First-principles data

T-phase (P42/nmc) Hf<sub>0.5</sub>Zr<sub>0.5</sub>O<sub>2</sub> (101) film with 2 layers of metal ions and vacuum on both sides, cations ordered in alternating Hf and Zr planes, 4 H<sub>2</sub>O added to each face of the 45 Å² surface cell, Miller indices for a 3.6 × 3.6 × 5.2 Å cell
functional: PBEsol on r2SCAN+rVV10 geometries
remark: the same calculation in r2SCAN+rVV10 missed its lab check
E<sub>surf</sub> (mean of both faces, relative to the crystal and free H2O at 0 K): -0.37 J m-2
integral adsorption energy per H<sub>2</sub>O, starting from the uncovered film (negative for exothermic uptake): -1.073 eV

T-phase (P42/nmc) HfO<sub>2</sub> (112) film with 8 layers of metal ions and vacuum on both sides, Miller indices referred to a 3.6 × 3.6 × 5.2 Å cell, 1 HCl adsorbed per 36 Å² surface cell on each side
functional: LDA on r2SCAN+rVV10 geometries
remark: not checked against measurements; it may have no barrier to the lower form; only metastable
E<sub>surf</sub> (mean of both faces, relative to the crystal and free HCl at 0 K): 0.69 J m-2
formation energy relative to monoclinic P21/c bulk and gas-phase HCl at 0 K: 311.7 meV per cation
integral adsorption energy per HCl, starting from the uncovered film (negative for exothermic uptake): -2.764 eV

a free-standing (101) film of 5 cation layers cut from tetragonal (P42/nmc) ZrO2, indexed on a 3.6 × 3.6 × 5.2 Å cell, with 4 HF taken up on each face per 45 Å² cell
functional: LDA on r2SCAN+rVV10 geometries
remark: not checked against measurements
E<sub>surf</sub> (mean of both faces, relative to the crystal and free HF at 0 K): -1.14 J m-2
formation energy relative to monoclinic P21/c bulk and gas-phase HF at 0 K: -268.8 meV per cation
bulk energy difference ΔE, parent phase minus monoclinic (P21/c) phase: 54.7 meV per cation
integral adsorption energy per HF, starting from the uncovered film (negative for exothermic uptake): -1.810 eV